Computed values

| formula | symmetry | functional | result |
|---|---|---|---|
| Cd3Na2O14P4 | P-1, triclinic | r²SCAN | G 32.6 GPa; Young modulus 85.8 GPa; Poisson's ratio σ 0.31; density 4.30 g/cm3; K 73.9 GPa; elastic anisotropy index Aᵁ 0.90 |
| CuIrO6Zn2 | P2_1/c, monoclinic | r²SCAN+U | Cu 3d projected DOS at the Fermi level (states/eV per Cu atom) 0.015; Zn 3d projected DOS at the Fermi level (states/eV per Zn atom) 0.005; Ir 5d projected DOS at the Fermi level (states/eV per Ir atom) 0.22; O 2p projected DOS at the Fermi level (states/eV per O atom) 0.051 |
| Ba6Mn5O15 | R32, rhombohedral | HSE | calculated smallest direct gap 2.81 eV |
| CaBiF5 | C2/c | r²SCAN | electron effective mass m* 1.70 m₀ |
| Ga3Ge2Y2 | C2/m, monoclinic | r²SCAN | stiffness coefficient c44 67.8 GPa; stiffness coefficient c55 49.5 GPa; stiffness coefficient c66 47.2 GPa; stiffness coefficient c15 7.4 GPa; stiffness coefficient c25 -1.5 GPa; stiffness coefficient c35 5.6 GPa |
| HfPtZr2 | P4/mmm, tetragonal | r²SCAN | electronic density of states at the Fermi level N(E_F) 0.88 per eV per atom |
| F6HfIn2 | C2/m, monoclinic | r²SCAN+rVV10 | effective mass of holes at 5° to the c-axis 0.73 m₀; hole effective mass at 5° from the a* axis 1.1 m₀; effective hole mass parallel to b 1.9 m₀ |
| La4MgNi | F-43m, cubic | r²SCAN | shortest La–Ni bond length 2.90 Å; first-neighbor distance r(Mg–Mg) 3.14 Å; shortest La–Mg bond length 3.49 Å |
| BiF8Ta | P2_1/m, monoclinic | r²SCAN shifted to the HSE06 gap + spin-orbit coupling | n(0) 1.64; high-frequency dielectric constant ε_∞ 2.70; index of refraction n for 589 nm light 1.66; birefringence Δn at long wavelengths 0.046; birefringence (λ = 589 nm) 0.050; Abbe number V_d 45 |
| Ge2LaNi | Cmcm, orthorhombic | r²SCAN | volume-normalised absorption cross-section of a small spherical particle in water over 400–700 nm 16 μm²/μm³; volume-normalised absorption cross-section of a small spherical particle in water over 700–1350 nm 7.0 μm²/μm³ |
| BaCu(PO4)F | P212121 | HSE | calculated smallest direct gap 3.99 eV |
| Ba2Si5Sr2Zn3 | P-6m2, hexagonal | r²SCAN | Ba-site V_zz -5.44 ×10²¹ V/m²; electric field gradient asymmetry η at the barium nucleus 0.00; Ba quadrupolar coupling magnitude 31.1 MHz; highest zero-field quadrupole resonance frequency of the Ba nuclei 15.5 MHz; Sr-site V_zz -1.41 ×10²¹ V/m²; electric field gradient asymmetry η at the strontium nucleus 0.00 |
| MgO10Te2V2 | P-1, triclinic | r²SCAN | electron DOS mass m_de 9.4 m₀; effective density of states at the conduction band edge at 300 K 7.2e+20 per cm³; energy separation to the next conduction band 0.19 eV; hole effective mass m_p* 1.7 m₀; density-of-states mass m_d* for holes 2.5 m₀; valence-band effective DOS at 300 K 1e+20 per cm³ |
| ordered LaGe0.5Si0.5 | Pmc2_1, orthorhombic | r²SCAN | La 5d projected DOS at the Fermi level (states/eV per La atom) 0.98; La 4f projected DOS at the Fermi level (states/eV per La atom) 0.083; Ge 4s projected DOS at the Fermi level (states/eV per Ge atom) 0.034; Ge 4p projected DOS at the Fermi level (states/eV per Ge atom) 0.23; Si 3p projected DOS at the Fermi level (states/eV per Si atom) 0.23 |
| Nb4Ta5Ti | C2/m, monoclinic | r²SCAN | mean atomic volume 17.9 Å^3/atom |
| LiHgBr3 | Cmc21 | r²SCAN+rVV10 shifted to the HSE06 gap | n(0) 2.03; high-frequency dielectric constant ε_∞ 4.14; index of refraction n for 589 nm light 2.13; birefringence Δn at long wavelengths 0.157; birefringence (λ = 589 nm) 0.186; Abbe number V_d 12 |